We ran r²SCAN on HSE06 geometries on Cu on Si's site in 4H-SiC (P63mc) (4H polytype, charge +1, spin 1, on the hexagonal site of Si, about C1 symmetry, nucleus: Si with 4 C at 1.86 to 1.89 Å, 1.86 Å from the atom with the most spin) and found that its net spin on the atom (in its Voronoi cell) is 0.009 electrons.